TaN in P-62m, migration of the Pd interstitial | r2SCAN (remark: not checked against measurements; may not be converged with the cell's size) | transition-state solution energy of Pd, highest saddle, vs. elemental bulk Pd: 11.02 eV
Zr in P6_3/mmc, migration of the Pd interstitial | PBEsol on r2SCAN geometries (remark: not checked against measurements) | transition-state solution energy of Pd, highest saddle, vs. elemental bulk Pd: 0.98 eV
HfB2 in P6/mmm, migration of the Zn interstitial | r2SCAN (remark: not checked against measurements; may not be converged with the cell's size; a lower path may be missing) | transition-state solution energy of Zn, highest saddle, vs. elemental bulk Zn: 11.99 eV
TiB2 in P6/mmm, migration of the Ga interstitial | PBEsol on r2SCAN geometries (remark: not checked against measurements; may not be converged with the cell's size) | transition-state solution energy of Ga, highest saddle, vs. elemental bulk Ga: 11.99 eV
ZrB2 in P6/mmm, Na migration by the interstitial mechanism | r2SCAN (remark: not checked against measurements; may not be converged with the cell's size) | transition-state solution energy of Na, highest saddle, vs. elemental bulk Na: 12.28 eV